Computed values

TiNiIrZn [I-4m2, no. 119] | r2SCAN | reflectance dip wavelength: 410 nm | minimum reflectance of the dip: 50 %
Pd6PtAg [P4/mmm] | r2SCAN | net spin moment: 0.30 μB/atom
CeFe2Al8 [Pbam, no. 55] | r2SCAN | Al 3p orbital occupancy per atom: 2.1 | DOS-weighted average of E − EF over occupied Al 3p states: -3.73 eV
La2Pt4Ga3Bi [P-4m2] | r2SCAN | width of the hyperbolic frequency range: 0.00 eV | ⟨ε2^inter⟩ (800–2500 nm): 41
Hf5FeCo4 [P4/mmm, no. 123] | r2SCAN | fractional change in magnetic moment per fractional change in volume: 1.89 | bulk modulus under hydrostatic loading: 152 GPa
Y2H2BrCl3 [P3m1] | r2SCAN+rVV10 | Y 4d orbital occupancy per atom: 1.8 | H 1s orbital occupancy per atom: 1.2 | VBM-referenced center of mass of the occupied H 1s partial DOS: -2.04 eV | Br 4p orbital occupancy per atom: 5.3 | VBM-referenced center of mass of the occupied Br 4p partial DOS: -1.70 eV | Cl 3p orbital occupancy per atom: 5.4
ScZrIrZn [F-43m] | r2SCAN | real part of the dielectric function at 633 nm: -1.3 | optical dielectric constant (imaginary part, 633 nm): 12
Sc5Sn2Bi2 [Cmce, no. 64] | r2SCAN | resistivity × MFP, worst axis: 84.2 ×10⁻¹⁶ Ω m² | charge-current spin polarization Pj: 14 %
Ca2MnPt4Ge3 [P-4m2, no. 115] | r2SCAN (remark: elastically unstable) | elastic constant C11: 143 GPa | elastic constant C12: 72.0 GPa | elastic constant C13: 118 GPa | elastic constant C33: 164 GPa | elastic constant C44: 40.1 GPa | elastic constant C66: -7.0 GPa
AgScSe2 [P-421m, no. 113] | r2SCAN | shortest Ag–Se bond length: 2.65 angstrom | shortest Sc–Se bond length: 2.71 angstrom
La2ScZrP4 [P2/m, no. 10] | r2SCAN | abs. cross section per particle volume (small sphere in water, 400–700 nm): 12 μm²/μm³ | abs. cross section per particle volume (small sphere in water, 700–1350 nm): 5.6 μm²/μm³
Ti3Rh2Cu [P4/mmm] | r2SCAN | EFG Vzz (Cu): 3.78 ×10²¹ V/m² | electric field gradient asymmetry η at the copper nucleus: 0.00 | modulus of the copper nuclear quadrupole coupling e²Qq/h: 20.1 MHz | highest NQR transition frequency for Cu: 10.1 MHz